Computed values

Formula; Space group; Case; Functional; Remark; Result
hexagonal Ta2Zn4N; P-6; -; DFT-PBEsol; -; "crystal density 11.15 g/cc; N(EF) 0.28 per eV per atom"
orthorhombic ordered Hf0.5Zr0.5O2; Cmmm; -; hybrid DFT (HSE06); -; "calculated minimum direct energy gap 5.37 eV; crystal density 7.29 g/cc"
monoclinic TiTaF7; C2/m; -; PET-OMat, harmonic, on a structure that the potential relaxed and DFT didn't; -; "MLIP-predicted lowest ω_opt(Γ) (< 0 if imaginary) 74 cm-1; highest Γ-point phonon frequency without LO-TO splitting (machine-learning potential) 553 cm-1; lowest vibrational wavenumber among modes that double the unit cell (machine-learned force field, negative when imaginary) 31 cm-1; largest imaginary phonon frequency from a machine-learning potential (given as negative, 0 if none) 0 cm-1; highest phonon frequency from a machine-learned interatomic potential 611 cm-1; average phonon frequency from a machine-learning interatomic potential 293 cm-1"
Ruddlesden-Popper Sr3Cr2O7; I4/mmm; -; DFT (r2SCAN); -; average volume per atom 12.1 A^3/atom
Y4B3; Pmmm; no spin; DFT (r2SCAN); -; average volume per atom 20.1 A^3/atom
hexagonal Y3Sn; P63/mmc; -; DFT (r2SCAN); -; total magnetic moment per atom 0.59 μB/atom
monoclinic TiPtCu2; P21/m; -; DFT (r2SCAN); -; formation energy -0.52 eV atom⁻¹
trigonal LiV4TlC42S8; P3; -; DFT (r2SCAN); -; "largest atom-resolved magnetic moment 0.98 μ_B; magnetisation μ0M 0.00 T; abs(P(EF)) 0.00 %; energy change from FM to the most stable non-FM ordering -39 meV per magnetic atom"
La2HfO5; Pnma; -; hybrid DFT (HSE06); -; calculated Eg 5.57 eV
triclinic Ga2NbO5; P-1; -; DFT (r2SCAN); -; total magnetic moment per atom 0.00 μB/atom
Ti7Mn2Cu3O2; Imma; -; DFT (r2SCAN); -; total magnetic moment per atom 0.00 μB/atom
Cr3O5; C2/c; -; r²SCANh; -; formation energy -2.35 eV atom⁻¹
SrTiInSi2; P4/nmm; -; DFT (r2SCAN); -; average volume per atom 22.1 A^3/atom
rhombohedral MnTcO3; R-3; -; r²SCAN+U; -; "largest atom-resolved magnetic moment 4.06 μ_B; magnetisation μ0M 0.41 T; energy change from FM to the most stable non-FM ordering -174 meV per magnetic atom"
rhombohedral Al2HfS5; R3m; -; r²SCAN+rVV10; -; average volume per atom 20.6 A^3/atom
hexagonal LaCr3As3; P63/mmc; -; r²SCAN+rVV10; the magnetic order is undecided; "largest atom-resolved magnetic moment 2.89 μ_B; magnetisation μ0M 0.23 T; abs(P(EF)) 45 %; energy change from FM to the most stable non-FM ordering -228 meV per magnetic atom"